First-principles data

- a-InGaZnO (In:Ga:Zn = 4:1:1), Ga atom (neighbours O at 1.83, 1.84, 1.84 and 1.89 Å; nearest metal Zn at 2.98 Å; 2.34 Å from the defect) at interstitial H (charge 0; as H on metal; nearest metals Zn at 1.8 Å, Zn at 2.3 Å, Zn at 2.3 Å, Ga at 2.3 Å and Ga at 2.5 Å): LAK on r2SCAN geometries (remark: a learned potential made the glass; the structure isn't a minimum in HSE06; the isotropic part lacks core polarization; this form is never the stable one in HSE06) Ga-69 isotropic HFCC -51.0 MHz, principal hyperfine parameter Aii(⁶⁹Ga), smallest by absolute value -48.8 MHz, intermediate-magnitude ⁶⁹Ga A-tensor principal component -51.3 MHz, largest-magnitude principal value of the ⁶⁹Ga hyperfine tensor -52.9 MHz
- the reaction SiF2I2* → SiF2I* + I* on Ru/Si-terminated CsCl-type RuSi(110): r2SCAN+rVV10//rev-vdW-DF2 (remark: the same calculation in rev-vdW-DF2 missed its lab check; it probably has a faster way to split) ETS − E(gas-phase reactant) -0.50 eV
- antipolar o-ZrO2 (Pbca) with 6.25% Li cation substitution compensated by 4.69% vacancies on the O sublattice, stress-free, one quasi-random Zr30Li2O61 cell: r2SCAN (remark: not checked against measurements) minimum pseudocubic lattice parameter 5.034 Å, length of the middle pseudocubic axis 5.137 Å, longest edge of the pseudocubic cell 5.251 Å
- an isolated pair of neutral Cd and Hg atoms, lowest electronic state found, relative to the separate atoms: scalar-relativistic PBE0 (remark: not checked against measurements) pair potential V(r) at r = 2.6 Å 0.426 eV, pair potential V(r) at r = 2.8 Å 0.155 eV, pair potential V(r) at r = 3 Å 0.033 eV
- [AlF3(H2O)3] in water, octahedral, singlet: ωB97M-V/SMD//B3LYP-D4 with no outer waters lowest Al–F WBI 0.47, max. WBI(Al–F) 0.49, smallest WBI between Al and a coordinated water molecule 0.29, maximum Al–OH₂ Wiberg bond index 0.32
- gaseous Mo(CO)5, name: pentacarbonylmolybdenum: ωB97M-V//ωB97X-D3(BJ) (remark: far from the other functionals) VIE 8.20 eV, adiabatic IE 7.85 eV
- dissociation step MoO(NH2)Cl4(ad) → MoOCl4(ad) + NH2(ad) on β-Mo2N(001) with mixed Mo/N termination: RPBE//rev-vdW-DF2 (remark: this method puts whole depositions too far uphill) ΔEr (each adsorbed species calculated separately) -2.26 eV
- a-InGaZnO4 at a low density of 4.75 g/cm³, Zn atom (bonded to 4 O at 1.93 to 2.02 Å), defect-free, quenched sample 3: HSE06 on r2SCAN geometries (remark: such values missed their lab check; a learned potential made the glass) ⁶⁷Zn quadrupolar coupling constant C_Q -16.8 MHz